DFT results

When monoclinic Cu7AuIn4 (P2/m, no. 10) is calculated with DFT (LDA) (remark: doubtful: it includes the strain energy of another functional's geometry), the enthalpy of formation is 0.03 eV/atom.
We ran r²SCAN+D3(BJ) on α-BeCl2 (Ibam) (+4.5% uniaxial strain along [001], other dimensions held) and found that its theoretical VBM–CBM gap is 7.14 eV.
When monoclinic YLuSi2O7 (C2, no. 5) (+1.5% uniaxial strain along [010]) is calculated with DFT-PBE, the theoretical min. direct gap is 4.714 eV.
We ran PBE+D3(BJ) on Ga4Te2SeS (P3m1) (remark: doubtful) and found that its ρ is 5.063 g/cc.
When orthorhombic FeCo3 (Cmmm, no. 65) (+2.4% biaxial strain in the (001) plane, other dimensions held) is calculated with DFT-PBEsol, the nearest-neighbor distance averaged over all atoms is 2.478 angstrom, the minimum first-shell distance around Co is 2.478 angstrom and the largest Co–ligand distance in the first coordination shell is 2.529 angstrom.
When orthorhombic ordered Mg0.25Cd0.375Hg0.375S (P222, no. 16) (on the lattice of Mg2Cd3Hg3Se8) is calculated with DFT-PBE, the CBM effective mass is 0.09 m₀.
We ran MACE-MPA-0 (machine-learned potential) on NdFeNi4 (P-6m2) (-2.4% uniaxial strain along [0001]) and found that its E_strained − E_unstrained is 5.128 meV/atom and its uniaxial stress (tension positive) is -4.743 GPa.
When monoclinic Ni3Cu3Sn2 (Pm, no. 6) (+3% biaxial strain in the (001) plane) is calculated with DFT-PBE, the atomic volume is 14.1 Å3/atom.